With HSE06 (partly with r2SCAN force constants) + T-matrix and Boltzmann transport, we obtain for iron at an interstitial site in aluminum nitride (neutral defect with 2 unpaired electrons, concentration 1 × 10²⁰ cm⁻³, directionally averaged) (remark: the same calculation in r2SCAN missed its lab check; leaves out scattering by the defect's spin or reorientation) a lattice thermal conductivity κ$_{L}$ at 200 K of 209 W/mK, a lattice thermal conductivity κ$_{L}$ at 400 K of 112 W/mK and a lattice thermal conductivity κ$_{L}$ at 600 K of 79.7 W/mK.
Calculations on a substitutional rhodium impurity at the carbon site in 3C-silicon carbide [F$\bar{4}$3m, no. 216] (charge +1, defect conc. 1E20 cm-3, w/o free-carrier scattering) with HSE06 (partly with r2SCAN force constants) + T-matrix and Boltzmann transport (remark: the same calculation in r2SCAN missed its lab check on dopants that give free carriers; the defect's scattering is probably a little low; may not be converged in the phonon mesh; from a small supercell, whose images affect the defect strongly) yield a lattice thermal conductivity κ$_{L}$ at 200 K of 261 W/mK, a lattice thermal conductivity κ$_{L}$ at 400 K of 176 W/mK and a lattice thermal conductivity κ$_{L}$ at 600 K of 132 W/mK.
Calculations on beryllium on a lattice site in germanium (charge -2, defect conc. 1E20 cm-3, w/o free-carrier scattering) with PBEsol (partly with r2SCAN force constants) + T-matrix and Boltzmann transport (remark: the same calculation in r2SCAN missed its lab check on dopants that give free carriers; from a small supercell, whose images affect the defect strongly; the host's gap nearly or wholly closes in this functional) yield a lattice thermal conductivity κ$_{L}$ at 200 K of 58.6 W/mK, a lattice thermal conductivity κ$_{L}$ at 400 K of 30.1 W/mK and a lattice thermal conductivity κ$_{L}$ at 600 K of 19.7 W/mK.
Calculations on Zr on Sn's site in rutile SnO2 [P42/mnm] (neutral, 1e20 defects/cm³, averaged over directions) with PBEsol (partly with r2SCAN force constants) + T-matrix and Boltzmann transport (remark: the same calculation in r2SCAN missed its lab check) yield a lattice thermal conductivity κ$_{L}$ at 200 K of 57.7 W/mK, a lattice thermal conductivity κ$_{L}$ at 400 K of 25.5 W/mK and a lattice thermal conductivity κ$_{L}$ at 600 K of 16.2 W/mK.
With r2SCAN + T-matrix and Boltzmann transport, we obtain for a substitutional tin impurity at the germanium site in rutile germanium dioxide (isotropic average, with 1e20 neutral defects per cm³) (remark: this method missed its lab check) a lattice thermal conductivity κ$_{L}$ at 200 K of 76.1 W/mK, a lattice thermal conductivity κ$_{L}$ at 400 K of 33.3 W/mK and a lattice thermal conductivity κ$_{L}$ at 600 K of 21.4 W/mK.
With r2SCAN + T-matrix and Boltzmann transport, we obtain for a substitutional tantalum impurity at the indium site in indium phosphide (charge +2, defect conc. 1E20 cm-3, w/o free-carrier scattering) (remark: this method missed its lab check on dopants that give free carriers; the defect's scattering is probably a little low) a lattice thermal conductivity κ$_{L}$ at 200 K of 33.3 W/mK, a lattice thermal conductivity κ$_{L}$ at 400 K of 19.5 W/mK and a lattice thermal conductivity κ$_{L}$ at 600 K of 13.9 W/mK.
Calculations on a substitutional phosphorus impurity at the nitrogen site in boron nitride [F$\bar{4}$3m, no. 216] (neutral point defects, number density 1·10²⁰ cm⁻³) with HSE06 (partly with r2SCAN force constants) + T-matrix and Boltzmann transport (remark: the same calculation in r2SCAN missed its lab check) yield a lattice thermal conductivity κ$_{L}$ at 200 K of 1150 W/mK, a lattice thermal conductivity κ$_{L}$ at 400 K of 421 W/mK and a lattice thermal conductivity κ$_{L}$ at 600 K of 320 W/mK.
With HSE06 (partly with r2SCAN force constants) + T-matrix and Boltzmann transport, we obtain for interstitial Zn in zinc-blende GeSi [F-43m] (ordered model, neutral, 1e20 defects/cm³) (remark: the same calculation in r2SCAN missed its lab check; from a small supercell, whose images affect the defect strongly; the real, disordered material conducts heat much less well) a lattice thermal conductivity κ$_{L}$ at 200 K of 73.3 W/mK, a lattice thermal conductivity κ$_{L}$ at 400 K of 41.8 W/mK and a lattice thermal conductivity κ$_{L}$ at 600 K of 31.3 W/mK.